DFT results

Cl-terminated Si0.75Ge0.25(001)-(2×1), pseudomorphically strained to Si (−1.0%), reaction SiCl2(g) + Cl* → SiCl3* (insertion in a surface bond) at a surface Si atom, 2.36 nm² cell by r2SCAN+rVV10 (remark: not checked against measurements; one random arrangement of the alloy) → activation barrier (from the adsorbed state) 0.28 eV, transition-state energy (relative to the separated reactants) 0.01 eV, reverse barrier 1.71 eV, overall barrier (largest rise from any state to a later one) 0.28 eV
pseudomorphic Pt on Ag(110), 3 monolayers by r2SCAN+rVV10 (remark: two layers have merged into one denser, buckled layer) → work function 5.73 eV, shortest distance from the first layer to substrate Ag 2.75 Å, Bader charge per atom of the first layer -0.20 e, magnitude of the top layer's Hirshfeld spin moment per atom 0.00 μB, top layer's d-band centre relative to the Fermi level -2.47 eV
the reaction MoO(OH)Cl2* → MoOCl2* + OH* on Si-terminated hexagonal MoSi2(10-11) by harmonic transition-state theory on rev-vdW-DF2 (remark: this method missed its lab check on barriers) → log10 of the forward rate constant in s⁻¹ (200 °C) 9.1, log10 of the forward rate constant in s⁻¹ (300 °C) 9.8, log10 of the forward rate constant in s⁻¹ (400 °C) 10.3, log10 of the backward rate constant in s⁻¹ (300 °C, per site at unit coverages) 2.4
the reaction NH3* + O* → NH2* + OH* on Rh(211) by optB88-vdW//rev-vdW-DF2 (remark: not checked against measurements) → reaction energy (each species adsorbed separately) -0.45 eV